Task: estimate the r2SCAN result for Ir in Fm-3m, #225 (tensile axis ∥ [111], all other σ<sub>ij</sub> = 0) (remark: past the first instability in r2SCAN).
Answer: stiffness of the softest long-wavelength acoustic wave (at 10% tensile strain) 84.3 GPa and stiffness of the softest long-wavelength acoustic wave (at 15% tensile strain) 15.3 GPa

Task: estimate the ωB97M-V/SMD//B3LYP-D4 with 12 explicit outer waters result for the aqueous [Bi(C<sub>2</sub>H<sub>5</sub>NO<sub>2</sub>)(OH)(H<sub>2</sub>O)<sub>3</sub>]²⁺ ion (pentagonal pyramidal, singlet, ligand bound by 2 carboxyl O, protonated at amine N; ligand, in any protonation state: glycinate).
Answer: total intrinsic atomic orbital charge on the outer waters 0.46 e

Q: What does PBEsol ΔSCF on HSE06 geometries give for a Si atom (bonded to 4 O at 1.58 to 1.61 Å; 5.9 Å into the amorphous SiO2 from the interface) in a stack of amorphous SiO<sub>2</sub> with an orthorhombic Hf<sub>0.5</sub>Zr<sub>0.5</sub>O<sub>2</sub>(100) overlayer (remark: atoms' shifts narrowly missed their lab check; one small model of the interface; the alloy is an ordered stand-in; the frozen core made Si's shifts 12% too large in test molecules)?
A: The core-level Si 2p binding-energy shift (relative to the mean line inside the amorphous SiO2) is 0.03 eV, the initial-state part of the Si 2p shift (relative to the mean line inside the amorphous SiO2) is -0.04 eV and the final-state (screening) part of the Si 2p shift (relative to the mean line inside the amorphous SiO2) is 0.07 eV.

Q: What does vdW-DF2 give for NH adsorbed on bare NiAl(110) (coverage 1.08 per nm², intact) (remark: the same calculation in r2SCAN+rVV10 missed its lab check)?
A: The adsorption energy (negative if bound) is -4.49 eV.

Q: What does HSE06 give for wurtzite-type GaN with ytterbium substituted on 25% of the cation sites (0 GPa, Ga<sub>36</sub>Yb<sub>12</sub>N<sub>48</sub> quasirandom supercell, single configuration) (remark: not checked against measurements)?
A: The longitudinal sound speed along c at open circuit is 6.20 km/s.

Q: What does r2SCAN+rVV10 give for the reaction MoOF3* + H2 → MoHF3(OH)* on non-crystalline TiO<sub>2</sub> with 4.1 OH nm⁻², on which O-H* + MoOF<sub>4</sub> → O-MoOF<sub>3</sub>* + HF has taken place (slab cell with a surface area of 1.46 nm²) (remark: one patch of a glass that a learned potential made; the reference surface relaxed to a lower form)?
A: The H-O distance at the transition state (a bond that the reaction forms) is 1.16 Å, the Mo-H distance at the transition state (a bond that the reaction forms) is 2.28 Å, the H-H distance at the transition state (a bond that the reaction breaks) is 1.15 Å and the lower bound on the transition state's imaginary frequency is 1175 cm-1.

Task: estimate the LAK result for Nb<sub>2</sub>SnC MAX phase in P6<sub>3</sub>/mmc, #194 (remark: not checked against measurements).
Answer: Fermi surface area summed over both spins 26.0 Å⁻², mean Fermi velocity 7.22 ×10⁵ m/s and density of states at the Fermi level 0.393 states/(eV atom)

Q: What does rev-vdW-DF2//r2SCAN+rVV10 give for HfCp2Cl2 adsorbed on α-cristobalite SiO2(101) with 4.9 single silanols per nm² (non-dissociative adsorption, θ = 0.61 nm⁻²) (remark: the same calculation in r2SCAN+rVV10 missed its lab check)?
A: The adsorption energy (negative if bound) is -0.79 eV.